Calculated properties

| Crystal | Space group | System | Functional | Effective mass of electrons [mₑ] | observed |
|---|---|---|---|---|---|
| zinc blende CdTe | F-43m | under biaxial strain of -1.2% in the (001) plane | WC | 0.05 | unstrained CdTe (zincblende, F-43m): electron mass 0.11 m_e (300 K) |
| wurtzite BP | P6$_3$mc | ε$_{biax}$ = +2.4% in the (11-20) plane, all other strains zero | GFN1-xTB (tight binding) | 0.19 | unstrained BP (zincblende, F-43m): electron mass 0.67 m_e (300 K) |